Simulation summary

Hg4Ag4Pd intermetallic (space group No. 139) by r2SCAN meta-GGA → volume 19.2 Å^3/atom
FeIrO4 (space group I41md), neutral Ir vacancy, 24-atom cell by HSE06 hybrid DFT (remark: doubtful: a label or description may not fit the structure that was computed) → total magnetization of the cell 1 Bohr magnetons, largest atomic spin magnetic moment 2.745 Bohr magnetons
magnesium vanadium chloride MgV2Cl6 (space group No. 12), sheet, 2-layer slab by rVV10 (remark: not the ground state; doubtful) → average electron effective mass 1.11 m_e
TiCoSi (space group P4/nmm), neutral Co vacancy, 24-atom cell, from the pure elements by DFT-LDA (remark: doubtful: it includes the strain energy of another functional's geometry) → defect formation energy 2.47 eV
Ca5Au4In (space group P4/mmm), Pt substituting for Au (site 2 of 2), 1 in 16 by DFT (PBEsol) → density of states within about 0.4 eV of the Fermi energy 0.552 states/eV per atom
Ti4InSiC2 (space group No. 187), (11-20) facet, 7.7 Å thick by r²SCAN+SOC → density of states within about 0.2 eV of the Fermi energy 0.520 states/eV per atom
SrCO3 (space group No. 40), (110) facet, 5.4 Å thick by HISS → calculated band gap Eg 5.93 eV
Mg4IrRhSn2 intermetallic (space group No. 187), neutral Rh-on-Mg antisite defect (next to 1 Ir, 4 Mg, 3 Rh and 3 Sn), 32-atom simulation cell by HSE03 → density of states within about 0.4 eV of the Fermi energy 0.368 states/eV per atom
Ti2Pt3Zn2 (space group R-3m) by HSE06 hybrid DFT (remark: doubtful: it includes the strain energy of another functional's geometry) → ΔHf -0.83 eV atom⁻¹
MgZn5SSe5 (space group No. 6) by HSE06 hybrid DFT → calculated largest energy gap near the Fermi level 2.689 eV, calculated E_LUMO − E_HOMO 2.689 eV
BaMnRuP2 (space group I-4m2), (100) surface, 7.8 Å film by DFT (PBEsol) → density of states within about 0.2 eV of the Fermi energy 0.676 states/eV per atom, spin polarization P close to the Fermi level -27.85 %, largest atomic spin magnetic moment 2.781 Bohr magnetons
ordered Ba0.75Ca0.25F2 (space group No. 139), neutral F-site vacancy, 24-atom simulation cell by DFT (PBEsol) (remark: doubtful: it relaxed to a cell whose proportions differ from the given one's by over 8%) → calculated largest energy gap near the Fermi level 5.255 eV, calculated E_LUMO − E_HOMO 0.249 eV
Ni3GeSe4 (space group No. 121) by MACE-MPA-0 (machine-learned potential) → ΔHf -0.23 eV atom⁻¹
Ag4Cu3Al (space group R3m), (11-20) surface, 4.2 Å film by r2SCAN meta-GGA → mean nearest-neighbor separation 2.568 Å, distance between the top and bottom atomic planes of the slab 2.927 Å, minimum interatomic distance 2.314 Å
ordered Ta0.5Nb0.5P (space group No. 7), S-for-P substitution (next to 4 Nb and 2 Ta), S doping level: 12.5% by r2SCAN meta-GGA → a-axis length 4.705 Å, b-axis lattice constant 9.410 Å, lattice parameter c 6.172 Å, average distance from the impurity site to the 6 nearest atoms 2.535 Å, volume change per atom -0.403 %
MgMnRhPt intermetallic, (110) film, thickness ~9 Å, Cd replacing the outermost Mg atoms by WC → net magnetization 1.09 Bohr magnetons per atom
strontium hafnium nitride SrHf2N3 (space group No. 71), neutral Hf self-interstitial, 30-atom supercell, referenced to the pure elements by r²SCAN+SOC (remark: doubtful: it includes the strain energy of another functional's geometry) → defect formation energy 5.99 eV
Y2Ga3Al3 (space group Pmmm), neutral Al-on-Y antisite, 32-atom cell by r2SCAN meta-GGA → mean radial displacement of the defect's first coordination shell (positive outward) -0.120 Å, maximum change in position of a host atom 0.138 Å
magnesium lanthanum nickel silicide MgLaNi2Si2 (space group No. 164), (11-20) facet, 6.1 Å thick by HSE06 hybrid DFT → workfunction 3.89 eV
NbW4 intermetallic (space group No. 12), (100) facet, 13.0 Å thick by r²SCAN+SOC → workfunction 4.40 eV
YRhAu2 intermetallic (space group No. 119), neutral Rh-on-Au antisite defect (site 2 of 2), 32-atom simulation cell by r2SCAN meta-GGA → mean radial displacement of the defect's first coordination shell (positive outward) -0.033 Å, maximum change in position of a host atom 0.088 Å
Fe3GaSn2 (space group P6/mmm) by r2SCAN meta-GGA → a-axis length 5.130 Å, lattice parameter c 4.509 Å
lanthanum palladium platinum germanide La6PdPt3Ge4 (space group No. 5) by r2SCAN meta-GGA → density of states within about 0.4 eV of the Fermi energy 0.721 states/eV per atom, La3Pd2Ge2–La3Pt2Ge2 mixing energy (Immm endmembers as reference) -0.046 meV per atom
vanadium molybdenum silicide V2MoSi (space group No. 131), neutral Mo-site vacancy, 32-atom simulation cell by r2SCAN meta-GGA → mean radial displacement of the defect's first coordination shell (positive outward) -0.010 Å, maximum change in position of a host atom 0.171 Å
La5P4S (space group No. 139), (100) facet, 8.4 Å thick by HSE06 hybrid DFT → calculated band gap Eg 0.00 eV
Ag2SnSe2Te (space group No. 36), (010) facet, 3.8 Å thick by HISS → EA 3.78 eV
α-quartz SiO2 (space group P3221), Pd substituting for Si, 1 in 18 by DFT (PBEsol) → substitution energy E_sub 11.19 eV
iron titanium silicide FeTi2Si2 (space group No. 127) by DFT (PBEsol) → net magnetization 0.16 Bohr magnetons per atom
MgCeSn2 intermetallic (space group No. 121) by HSE06 hybrid DFT → net magnetization 0.25 Bohr magnetons per atom
Cr3Si-type V3Ge, Cr-for-Ge substitution, substitution level 1/8 by BLYP (remark: doubtful: it includes the strain energy of another functional's geometry) → substitution energy E_sub 0.47 eV
Ba2ZnAl intermetallic (space group No. 160), (11-20) facet, 8.9 Å thick by BEEF-vdW → density of states within about 0.2 eV of the Fermi energy 1.187 states/eV per atom
Co2Cu3Al2 (space group R3m) by r²SCAN+rVV10 → net magnetization 0.47 Bohr magnetons per atom